Task: estimate the LDA result for wurtzite Al0.67Sc0.33N with 8.33% of the anions replaced by As (stress-free, one quasi-random Al32Sc16N44As4 cell, uniform polarization reversal through the layered hexagonal structure) (remark: the same calculation in r2SCAN+rVV10 missed its lab check; real films switch at far lower fields).
Answer: homogeneous-switching coercive field from the path's steepest slope, forward 20.7 MV/cm and intrinsic coercive field for backward switching, from the steepest slope of the energy path 21.5 MV/cm

Task: estimate the r²SCAN+rVV10 result for polar orthorhombic ZrO2 (Pca2₁) with N on 3.12% of anion sites, charge-compensated by vacancies on 1.56% of O sites ((001) film at 0% biaxial strain, Zr32O61N2 cell, uniform polarization reversal with oxygen crossing the cation planes, through Pbcm) (remark: this method missed its lab check; real films switch at far lower fields).
Answer: homogeneous-switching coercive field from the path's steepest slope, forward 15.6 MV/cm and intrinsic coercive field for backward switching, from the steepest slope of the energy path 14.6 MV/cm

Task: estimate the r²SCAN result for Hf0.5Zr0.5O2 in space group Pca2₁ (No. 29) ((101) film at 0% biaxial strain, one quasi-random Hf16Zr16O64 cell, uniform polarization reversal with the polar and spacer layers swapping roles) (remark: the same calculation in r2SCAN+rVV10 missed its lab check; another path to the same state is lower; real films switch at far lower fields).
Answer: homogeneous-switching coercive field from the path's steepest slope, forward 12.6 MV/cm and intrinsic coercive field for backward switching, from the steepest slope of the energy path 12.4 MV/cm

Task: estimate the r²SCAN+rVV10 result for wurtzite AlN with Mg on 8.33% of the cation sites and Ti on 8.33% of the cation sites ((0001) film at +1% biaxial strain, one quasi-random Al40Mg4Ti4N48 cell, uniform polarization reversal through the layered hexagonal structure) (remark: this method missed its lab check; real films switch at far lower fields).
Answer: homogeneous-switching coercive field from the path's steepest slope, forward 25.6 MV/cm and intrinsic coercive field for backward switching, from the steepest slope of the energy path 24.4 MV/cm

Q: What does LDA give for Ti-alloyed polar Pca2₁ Hf0.5Zr0.5O2 with Ti on 12.5% of cation sites ((001) film at +2% biaxial strain, one quasi-random Hf14Zr14Ti4O64 cell, uniform polarization reversal with oxygen crossing the cation planes, through Pbcm) (remark: the same calculation in r2SCAN+rVV10 missed its lab check; real films switch at far lower fields)?
A: The homogeneous-switching coercive field from the path's steepest slope, forward is 13.9 MV/cm and the intrinsic coercive field for backward switching, from the steepest slope of the energy path is 14.0 MV/cm.

Task: estimate the PBEsol result for polar orthorhombic Hf0.5Zr0.5O2 (space group Pca2_1) with 6.25% of the cations replaced by Al and 3.12% of the anions replaced by H (stress-free, one quasi-random Hf15Zr15Al2O62H2 cell, uniform polarization reversal with oxygen crossing the cation planes, through Pbcm) (remark: the same calculation in r2SCAN+rVV10 missed its lab check; real films switch at far lower fields).
Answer: homogeneous-switching coercive field from the path's steepest slope, forward 16.2 MV/cm and intrinsic coercive field for backward switching, from the steepest slope of the energy path 15.3 MV/cm

Task: estimate the r²SCAN result for cadmium-doped wurtzite ZnS (8.33% of cation sites) (stress-free, one quasi-random Zn44Cd4S48 cell, uniform polarization reversal through the layered hexagonal structure) (remark: the same calculation in r2SCAN+rVV10 missed its lab check; real films switch at far lower fields).
Answer: homogeneous-switching coercive field from the path's steepest slope, forward 30.2 MV/cm and intrinsic coercive field for backward switching, from the steepest slope of the energy path 30.3 MV/cm

Q: What does LDA give for polar orthorhombic (Pca21) HfO2 with Ca on 6.25% of the cation sites and Ta on 12.5% of the cation sites (stress-free, one quasi-random Hf26Ta4Ca2O64 cell, uniform polarization reversal with oxygen crossing the cation planes, through Pbcm) (remark: the same calculation in r2SCAN+rVV10 missed its lab check; real films switch at far lower fields)?
A: The homogeneous-switching coercive field from the path's steepest slope, forward is 20.1 MV/cm and the intrinsic coercive field for backward switching, from the steepest slope of the energy path is 22.8 MV/cm.